Hf2TiN (Immm), (010) surface, 4.1 Å film by PET-MAD-S 1.6 (machine-learned potential) => surface energy 1.94 J/m2
ZrHg (#123) by MACE-MPA-0 (machine-learned potential) => shear modulus (Hill average) 40.92 GPa, Young's modulus (Hill average) 107.8 GPa, elastic constant C11 131.5 GPa, elastic constant C12 68.67 GPa, elastic constant C13 85.55 GPa, elastic constant C33 144.3 GPa
LaBi2O4I (#123), Sn incorporated on the Bi sublattice, 1/8 substitution by HSE06 => calculated gap between filled and empty levels 0.000 eV
CrTi2MoN4 (#156) by AM05 => density of states within about 0.4 eV of the Fermi level 0.591 states/eV per atom
PbCdSn2Se4 (#2), Sb incorporated on the Pb sublattice, 1/4 substitution by HSE06 => calculated widest gap near the Fermi level 0.527 eV, calculated gap between filled and empty levels 0.000 eV
Cs2BaSn2S4 (C2/m), neutral S vacancy (6-fold site), 27-atom cell, from the pure elements by HSE06 (remark: doubtful: it includes the strain energy of another functional's geometry) => formation energy 2.20 eV
RhNiCu2 (#166), (11-20) slab, thickness t = 7.7 Å by PET-OMat-S (machine-learned potential) => surface energy 1.99 J/m2
Fe15Pd (Pm-3m), neutral H interstitial, 32-atom cell, Fe-rich by PET-OMat-S (machine-learned potential) => formation energy 0.15 eV
Hf2Mo4CN5 (#5), neutral Hf vacancy defect, 36-site supercell, all Δμ = 0 relative to the elemental phases by r2SCAN+SOC (remark: doubtful: it includes the strain energy of another functional's geometry) => formation energy 3.86 eV
ZrMn2B2 (#139) by HISS => net magnetic moment 1.38 μB/atom
AgFeO2 (#15) by PBEsol => net magnetic moment 0.26 μB/atom
LiBrF4 (#82), neutral interstitial Br, 48 atoms per supercell by r2SCAN => largest shift of a host atom 0.532 Å
RhAg7 (#225), neutral Ag on the Rh site, Ag-rich limit, 32-atom supercell by PBEsol => formation energy -0.12 eV
Hf7TiC8 (C2/m) by PET-MAD-S 1.6 (machine-learned potential) => shear modulus (Hill average) 176.6 GPa, Young's modulus (Hill average) 418.8 GPa, Poisson's ratio (Hill average) 0.186
tetragonal SrTiO3, W incorporated on the Ti sublattice, 1/8 substitution by LDA (remark: doubtful: it includes the strain energy of another functional's geometry) => substitution energy 3.38 eV
Sc3Ir2Co (#65) by PET-OMat-S (machine-learned potential) (remark: without LO-TO splitting) => highest zone-center phonon frequency 341 cm-1
CoPdNi2 (#119) by r2SCAN => calculated band gap 0.00 eV
HfWSi (Pnma), K substituting for Hf, 1 in 8 by SevenNet-l3i5 (machine-learned potential) => substitution energy 4.80 eV
Cu14ZnGe (Amm2), neutral Cu vacancy (site 4 of 7), 48-atom cell, from the pure elements by PET-OMat-S (machine-learned potential) => formation energy 0.96 eV
RbAmO2F2 (#166), (11-20) slab, thickness t = 4.2 Å by HSE12s (remark: doubtful: it includes the strain energy of another functional's geometry) => surface energy 0.21 J/m2
Nb5Si3 (#69), Mn incorporated on the Si sublattice (site 2 of 3), 1/12 substitution by r2SCAN => substitution energy 2.60 eV
Ba2InPbP (#11), (010) slab, thickness t = 9.5 Å by HSE06 => calculated band gap 0.29 eV
TaCo3 (I4/mmm), Ni substituting for Co (site 3 of 3), 1 in 24 by PBEsol => density of states within about 0.4 eV of the Fermi level 1.252 states/eV per atom
CdInAlSe4 (#82), P incorporated on the Se sublattice, 1/20 substitution by PET-OMat-S (machine-learned potential) => substitution energy 1.78 eV